First-principles data

| Crystal | Space group | Case | Method | Remark | Result |
|---|---|---|---|---|---|
| Cd6SnSiNF | F-43m | on the lattice of Ca6SnSiNF | r2SCAN+SOC | doubtful | density of states N(E) averaged over approximately E_F ± 0.2 eV 0.352 states/eV per atom |
| WMo2Ru2 | I4mm | - | DFT-PBEsol | - | density of states N(E) averaged over approximately E_F ± 0.2 eV 1.003 states/eV per atom |
| Zr2HgAl | No. 123 | - | WC | - | density of states N(E) averaged over approximately E_F ± 0.2 eV 0.753 states/eV per atom; average band velocity magnitude at E_F 3.879 10⁵ m/s |
| NiCuF6 | No. 148 | - | r2SCAN-L | - | density of states N(E) averaged over approximately E_F ± 0.2 eV 0.340 states/eV per atom; spin polarization around the Fermi energy -100 %; maximum local spin moment 0.910 μ_B |